Computed values

With r2SCAN, we obtain for Mn4NbTi5 (space group P4/mmm, tetragonal) a Ti 3d electron count per atom (filled states) of 2.9, a Ti 3d-band center vs. E_F (occupied states) of -1.68 eV, a Nb 4d electron count per atom (filled states) of 4.5, a Nb 4d-band center vs. E_F (occupied states) of -1.62 eV, a Mn 3d electron count per atom (filled states) of 5.9 and a Mn 3d-band center vs. E_F (occupied states) of -1.76 eV.
Calculations on ZrCr2 (space group Cmcm) with r2SCAN yield a nearest-neighbour Cr–Cr distance of 2.49 Å and a first-neighbor distance r(Zr–Cr) of 2.91 Å.
Calculations on AmNaFr2F6 (space group Fm-3m, cubic) with r2SCAN yield an E above hull of 5 meV atom⁻¹, a ρ of 6.89 g cm⁻³ and a ΔE_f with SOC of -3.351 eV per atom.
With r2SCAN, we obtain for Zn5Au5Pd2 (space group C2/m, monoclinic) a Pd 4d PDOS at E_F (states/eV/Pd atom) of 0.25, an Au 5d PDOS at E_F (states/eV/Au atom) of 0.079 and a Zn 3d PDOS at E_F (states/eV/Zn atom) of 0.006.
With r2SCAN, we obtain for In7Sr2Ge (space group P-4m2, tetragonal) a ⟨V_Bader⟩(Sr) of 22.9 Å^3, a ⟨V_Bader⟩(In) of 30.2 Å^3 and a ⟨V_Bader⟩(Ge) of 29.0 Å^3.
With HSE06, we obtain for BaAs2O6 (space group P-31m, trigonal) a calculated band gap of 5.5 eV.
Calculations on C13H9BF2N2O (space group Cc, monoclinic) with r²SCAN+rVV10 yield a Pugh's ratio B/G of 1.76, a longitudinal sound velocity of 3.38 km/s, a transverse sound velocity of 1.92 km/s, a mean sound speed of 2.13 km/s, a Debye characteristic temperature of 298 K and a minimum phonon thermal conductivity of 0.88 W m⁻¹ K⁻¹.
Calculations on TaIrAl (space group P-62m) with r2SCAN yield an E_form of -0.7 eV per atom.
Calculations on C14H16O2Pd (space group C2221) with r²SCAN+rVV10 shifted to the HSE06 gap yield a static refractive index n(0) of 1.94, a high-frequency dielectric constant ε_∞ of 3.78, a refractive index n (λ = 589 nm) of 2.08, a long-wavelength Δn of 0.322, a birefringence Δn at 589 nm of 0.557 and an E_onset (direct absorption, α = 1/μm) of 3.01 eV.
With r2SCAN, we obtain for LaAu2In4 (space group Pnma) a La 5d electron count per atom (filled states) of 2.3, a La 5d-band center vs. E_F (occupied states) of -2.61 eV, a La 4f electron count per atom (filled states) of 0.2, a La 4f-band center vs. E_F (occupied states) of -1.49 eV, an Au 5d electron count per atom (filled states) of 9.5 and an Au 5d-band center vs. E_F (occupied states) of -5.23 eV.
With r2SCAN, we obtain for BiGa2Y (space group P4/mmm, tetragonal) an Y 4d electron count per atom (filled states) of 2.2, an Y 4d-band center vs. E_F (occupied states) of -2.73 eV, a Ga 4s electron count per atom (filled states) of 1.4, a Ga 4s-band center vs. E_F (occupied states) of -5.57 eV, a Ga 4p electron count per atom (filled states) of 1.9 and a Ga 4p-band center vs. E_F (occupied states) of -3.06 eV.
Calculations on La6Rh4Ag (space group Cmcm) with r2SCAN yield a ρλ product along the least favorable axis of 34.2 ×10⁻¹⁶ Ω m².